Computed values

bare CoSi2(111), ending in a Si-Co-Si trilayer, surface Co atom (bonded to 7 Si, and to Si of the adsorbate; 0.4 Å below the adsorbate-free surface's top heavy atom) beside reacted Si2Cl6 (split into Cl5Si2 (on Co) and Cl (on Co and Si)), coverage 0.91 per nm²; RPBE ΔSCF on r2SCAN+rVV10 geometries (remark: its lab check passed, but had no case like this; other products may be lower); ΔEB(Co 2p3/2) relative to the substrate line 0.12 eV